Simulation summary

Task: estimate the MS-B86bl result for 3R-TaSe2 [R3m] (pressure: 6 GPa).
Answer: electronic density of states near the Fermi level (within about 0.2 eV) 0.738 states/eV per atom and mean magnitude of the group velocity on the Fermi surface 3.077 10⁵ m/s

Q: What does PBEsol+D3(BJ)+SOC give for delta-AuSn [P63/mmc] (+0.75% axial strain in the [0001] direction)?
A: The electronic density of states near the Fermi level (within about 0.2 eV) is 0.351 states/eV per atom and the mean magnitude of the group velocity on the Fermi surface is 10.70 10⁵ m/s.

Task: estimate the HSE06+D3(BJ) result for 1T-TiSe2 [P-3m1] (+1.5% uniaxial strain along [11-20]).
Answer: electronic density of states near the Fermi level (within about 0.2 eV) 0.070 states/eV per atom

Q: What does GGA-PBEsol give for CdI2-type ZrTe2 (shear strain of +3.6% between the [11-20] and [1-100] directions)?
A: The electronic density of states near the Fermi level (within about 0.2 eV) is 0.321 states/eV per atom and the mean magnitude of the group velocity on the Fermi surface is 4.614 10⁵ m/s.

Q: What does DFT-LDA give for Sn2GePb [I-42d] (+0.75% axial strain in the [001] direction)?
A: The electronic density of states near the Fermi level (within about 0.2 eV) is 0.120 states/eV per atom.

Q: What does optB88-vdW give for InGaAsSb [P4/mmm] (at 1.5 GPa)?
A: The electronic density of states near the Fermi level (within about 0.2 eV) is 0.606 states/eV per atom and the mean magnitude of the group velocity on the Fermi surface is 7.774 10⁵ m/s.

Q: What does r2SCAN meta-GGA give for the Co-Pt-Pd-Ni compound Co2Pt2PdNi [P4mm]?
A: The electronic density of states near the Fermi level (within about 0.2 eV) is 0.906 states/eV per atom, the spin polarization around the Fermi energy is -68.62 % and the highest spin moment of any atom is 2.211 Bohr magnetons.

Q: What does r2SCAN meta-GGA give for the La-Fe-Bi compound La6FeBi2 [P-62m]?
A: The electronic density of states near the Fermi level (within about 0.2 eV) is 1.061 states/eV per atom, the spin polarization around the Fermi energy is 23.57 % and the highest spin moment of any atom is 2.770 Bohr magnetons.

Task: estimate the HSE06 hybrid DFT result for Ga4NSb3 [P3m1].
Answer: electronic density of states near the Fermi level (within about 0.2 eV) 0.114 states/eV per atom

Task: estimate the DFT-LDA result for Ga2S2Te [R-3m].
Answer: electronic density of states near the Fermi level (within about 0.2 eV) 0.245 states/eV per atom

Task: estimate the DFT-LDA result for the Ni-Pd-Sn compound Ni2PdSn2 [P3m1] ((0001)-plane biaxial strain: +1%).
Answer: electronic density of states near the Fermi level (within about 0.2 eV) 0.461 states/eV per atom

Task: estimate the DFT-LDA result for AgPd5Cd2 [I4/mmm].
Answer: electronic density of states near the Fermi level (within about 0.2 eV) 0.636 states/eV per atom

Task: estimate the MS2 result for the Nb-Re compound NbRe [Cmmm].
Answer: electronic density of states near the Fermi level (within about 0.2 eV) 0.555 states/eV per atom and mean magnitude of the group velocity on the Fermi surface 7.231 10⁵ m/s

Q: What does DFT-LDA give for the Au-Pb compound Au7Pb [Fm-3m] (remark: doubtful)?
A: The electronic density of states near the Fermi level (within about 0.2 eV) is 0.345 states/eV per atom.

Q: What does GGA-PBEsol give for the Ta-Ru compound Ta7Ru [Im-3m]?
A: The electronic density of states near the Fermi level (within about 0.2 eV) is 1.104 states/eV per atom, the VRH shear modulus G is 52.79 GPa, the polycrystalline Young's modulus (Hill) is 146.7 GPa, the elastic constant C11 is 304.3 GPa, the elastic constant C12 is 178.4 GPa and the elastic constant C44 is 46.91 GPa.

Q: What does HSE06 hybrid DFT give for HfPd [P4/nmm] (-3% biaxial strain in the (110) plane)?
A: The electronic density of states near the Fermi level (within about 0.2 eV) is 0.523 states/eV per atom, the mean magnitude of the group velocity on the Fermi surface is 3.522 10⁵ m/s, the E(ε) − E(0) is 30.04 meV atom⁻¹ and the half-trace of the in-plane stress tensor (compression negative) is -9.594 GPa.